Computed values

Within GGA-PBE, ScBa2Cu3O7 (Pmmm) (remark: doubtful) is found to have a mean density of states in a window of roughly ±0.4 eV centred on EF of 0.288 states/eV per atom.

W5Ge3 (P63/mcm) (+1.5% isotropic strain within the (0001) plane) was studied in rev-vdW-DF2, where its mean density of states in a window of roughly ±0.4 eV centred on EF equals 0.706 states/eV per atom.

Li4Fe4As3Bi (P4mm) (FM ordering) was studied in rVV10, where its mean density of states in a window of roughly ±0.4 eV centred on EF equals 0.661 states/eV per atom, its spin polarization near EF equals -28.18 % and its largest single-site spin moment (m_max) equals 0.399 μ_B.

Ge2As2Te5 (P-3m1) (P-3m1 configuration, 0% heteroatomic pairs) was studied in LDA, where its mean density of states in a window of roughly ±0.4 eV centred on EF equals 0.415 states/eV per atom.

TiMo2ReS8 (Pmm2) (+0.5% isotropic strain within the (010) plane) was studied in PBE+D3(BJ), where its mean density of states in a window of roughly ±0.4 eV centred on EF equals 0.440 states/eV per atom, its strain energy per atom equals 0.560 meV per atom and its average in-plane stress (tensile positive) equals 1.150 GPa.

Ti5Sn3 (P63/mcm) was studied in GGA-PBE, where its mean density of states in a window of roughly ±0.4 eV centred on EF equals 0.961 states/eV per atom.

FeB-type HfSi was studied in GGA-PBEsol, where its mean density of states in a window of roughly ±0.4 eV centred on EF equals 0.274 states/eV per atom.

NbWMo2S8 (Pmm2) (under biaxial strain of -3% in the (010) plane, other dimensions fixed) was studied in optB88-vdW, where its mean density of states in a window of roughly ±0.4 eV centred on EF equals 0.239 states/eV per atom.

Within PBE+D3(BJ), Sb2PI (P3m1) (under 1.5 GPa pressure) is found to have a mean density of states in a window of roughly ±0.4 eV centred on EF of 0.416 states/eV per atom.

Within GGA-PBE, CoZnO2 (P-4m2) (remark: doubtful) is found to have a mean density of states in a window of roughly ±0.4 eV centred on EF of 0.126 states/eV per atom.

TaNb3Co12 (Pmm2) (-2.4% uniaxial strain along [010]) was studied in GGA-PBE, where its mean density of states in a window of roughly ±0.4 eV centred on EF equals 1.044 states/eV per atom.

Within r²SCAN, RhCu (Pmmn) is found to have a mean density of states in a window of roughly ±0.4 eV centred on EF of 1.026 states/eV per atom.